Calculated properties

## S in place of one Ti atom 4.2 Å below the Al-terminated γ-TiAl(110) surface, indices of the four-atom cell
BEEF-vdW on rescaled rev-vdW-DF2 geometries results
remark: the same calculation in rev-vdW-DF2 missed its lab check on pure metals
formation energy of substitutional S on the Ti site relative to H₂S(g) − H₂(g) and Ti(s): 0.43 eV

## O vacancy in Mo(110)/a-SiO₂/Mo(110) with Δn_O = +1.8 nm⁻², within the amorphous SiO₂ layer, d = 8.1 Å from the electrode's outermost plane, interface 1, 2 Si neighbours, 8.9×10¹³ cm^-2
HSE06 results
remark: one site in one model
formal charge state of the defect at the electrode's EF: 0.00 e
number of electrons the electrode gains from the defect, from Bader analysis: 0.01
nearest Si-Si distance spanning the vacancy: 2.44 Å

## L21 InCu₂Lu
RPBE results
remark: not checked against measurements
ρ₀λ figure of merit in the constant-mean-free-path approximation: 13.8 ×10⁻¹⁶ Ω m²

## an adlayer of atomic N on Mo/N-terminated β-Mo2N(001), 1.08 nm² cell
rev-vdW-DF2 results
work function at an adsorbate density of 12.0 nm⁻²: 7.05 eV
mean Bader charge per adsorbate at 12.0 per nm²: -1.01 e
work function at an adsorbate density of 13.0 nm⁻²: 7.21 eV
mean Bader charge per adsorbate at 13.0 per nm²: -0.97 e
work function at an adsorbate density of 14.8 nm⁻²: 7.55 eV
mean Bader charge per adsorbate at 14.8 per nm²: -0.91 e

## bare germanium (001) wafer surface, 2×1 reconstructed, reaction GeCl4(g) → GeCl3* + Cl* (dissociative adsorption; the two halves go to facing atoms of two dimer rows) at whichever two nearby dimer atoms give the lowest path (bare Ge and bare Ge), periodic surface cell, 2.56 nm²
transition-state theory on RPBE//r²SCAN+rVV10 results
remark: r2SCAN+rVV10 missed its lab check on barriers; a barrierless path may exist
log10 of the gas-surface reaction rate in s⁻¹ per free site at a reactant gas pressure of 1 Torr and 300 °C: -3.3
log10 of the gas-surface reaction rate in s⁻¹ per free site at a reactant gas pressure of 1 Torr and 400 °C: -2.6
log10 of the gas-surface reaction rate in s⁻¹ per free site at a reactant gas pressure of 1 Torr and 500 °C: -2.0

## δ-tungsten(VI) oxide
rev-vdW-DF2 results
remark: has imaginary modes
shortest O-O interatomic distance: 2.619 Å
d_min(O-W): 1.771 Å

## ring opening of adsorbed cyclo[C(CHCH₃)CHCHCHCH] to adsorbed CH₃CHC(CH)CHCHCH on Si-terminated CoSi₂(111)
optB88-vdW//rev-vdW-DF2 results
remark: the same calculation in rev-vdW-DF2 missed its lab check
transition-state energy relative to the adsorbed reactant: 1.00 eV
TS energy vs. gas-phase reactant: -0.61 eV

## single F-for-O substitution in an amorphous oxide with cation composition In:Ga:Zn = 2:1:1, O site, first coordination shell in the undefected structure: 2 Ga (1.86, 1.90 Å) + 1 In (2.05 Å)
HSE06 results
remark: a learned potential made the glass; not checked against measurements; one site in one model
V_O filling energy per ½F₂ (charge 0 vacant, +1 occupied, εF at the CBM, negative if energy is released): -4.28 eV
V_O filling energy per ½F₂ (charge +2 vacant, +1 occupied, εF at the CBM, negative if energy is released): -4.24 eV